Calculated properties

compound & symmetry & case & method & result \\
\hline
(11$\bar{2}$0)-oriented trigonal ordered Cd$_{0.5}$Hg$_{0.5}$S surface & P3m1 & 8.3 Å thick & DFT-PBEsol & specific surface energy 0.29 J/m^2 \\
(0001)-oriented 4H-germanium surface & P6$_3$/mmc & slab thickness 6.7 Å, H-passivated & DFT-HSE06 & calculated direct band gap 1.288 eV \\
tetragonal YPt$_2$Si$_2$ & P4/nmm & - & PET-MAD-S 1.6 (machine-learned potential) & heat of formation -1.16 eV per atom \\
monoclinic TeSeO$_6$ & C2 & 2D sheet, 1 ML & HSE06@PBE & ionisation energy 10.51 eV \\